reaction Sc(N(CH3)2)3* → Sc(CH3NCH2)(N(CH3)2)2* + H* on Al/Sc-terminated Al3Sc(111) precovered with 5.4 C2H5 per nm², 2.03 nm² of surface per periodic cell | RPBE//rev-vdW-DF2 (remark: the barrier may be too high, as the path starts above the reactants' lowest state) | ETS relative to the gas-phase reactant: 2.25 eV
one Mn adatom on strained Mo(110) (εxx = εyy = +1.5%) | r²SCAN+rVV10 (remark: not checked against measurements) | Ed (hopping, easiest direction): 0.271 eV